Calculations on SnCdO2 (P4mm) (at 4 GPa) with HSE06@PBE yield a calculated E_g (direct) of 1.457 eV.
With DFT (LDA), we obtain for SnTe8Ti2Zr (C2/m) (ε = -2.25% along [010], all other strain components zero) a N(E) within ~0.4 eV of E_F of 0.513 states/eV per atom.
Calculations on CoNi2Si6 (P-3m1) with DFT (PBE) yield an a of 3.821 Å, a c-axis length of 9.334 Å, a ρ_calc of 4.853 g/cm³ and a mean nearest-neighbor separation of 2.315 Å.
With DFT (PBEsol), we obtain for rutile VO2 (P42/mnm) (+2.4% biaxial strain in the (110) plane) a net magnetization of 0.3 μB/atom.
With DFT (LDA), we obtain for beta-N4Sn3 (P6_3/m) a c13 of 71.59 GPa, a c33 of 293.9 GPa and a c44 of 41.37 GPa.
With DFT (PBEsol), we obtain for Ag4CdLa2Tl (P4/mmm) a V/N of 23 Å³ per atom.
With DFT (r2SCAN), we obtain for GeNb2Si7Ti6 (Pmmm) (under 6 GPa pressure) a largest Si–ligand distance in the first coordination shell of 2.906 Å and a volume change of -4.362 %.
With DFT (r2SCAN), we obtain for C2N4Ti3Zr3 (Cm) an a of 16.38 Å, a unit-cell parameter b of 3.155 Å, a c-axis length of 5.475 Å, a ρ_calc of 6.193 g/cm³, a mean nearest-neighbor separation of 2.183 Å and a conventional-cell β of 109.5 deg.
Calculations on rutile (O2Ti) (ε = +2% along [100], all other strain components zero) with GW (G₀W₀@PBEsol) (remark: doubtful: the step to a band edge, which was taken from another method's bands, may not hold here) yield a calculated band gap of 3.2 eV. Experimentally, unstrained O2Ti (rutile, P42/mnm) has a band gap of 3.1 eV (nominal reported gap).
Calculations on Cd3Tl (R-3m) with DFT (PBEsol) (remark: doubtful) yield a mean Fermi speed of 10.63 10⁵ m/s.
Calculations on HfWV2O8 (Cmmm) (spins ferromagnetic) with hybrid DFT (HSE06) yield a largest atomic spin magnetic moment of 1.812 μB.
Calculations on Cd2Mn2PAs (P4mm) with MACE-MPA-0 (machine-learned potential) (remark: without LO-TO splitting) yield a highest-frequency Γ mode without LO–TO splitting of 301 cm-1.
Calculations on GaIn3N4 (P-43m) ((001) in-plane biaxial strain of -0.75%) with GFN1-xTB (tight binding) yield a total energy per atom referenced to zero strain of 0.601 meV/atom and an average in-plane stress (σ_xx + σ_yy)/2 (tensile > 0) of -0.825 GPa.
Calculations on Al2NP (P3m1) with DFT (PBE) yield a bulk modulus of 111 GPa.
Calculations on Ca3Ge2Mn3Si (P6_3/mmc) with DFT (PBE) yield a net magnetization of 0.0 μB/atom.
Calculations on As2BaCuRu (I-4m2) with SevenNet-l3i5 (machine-learned potential) yield a formation energy from the elements of -0.6 eV per atom.